{"compound": "Nb2InS4", "space_group": "#44", "method": "r2SCAN", "dNN(Nb–S) [Å]": 2.47, "dNN(In–S) [Å]": 2.99}
{"compound": "IrV3Nb2", "space_group": "#194", "method": "r2SCAN", "distance between nearest vanadium atoms [Å]": 2.43, "dNN(V–Ir) [Å]": 2.57, "dNN(Nb–V) [Å]": 2.93}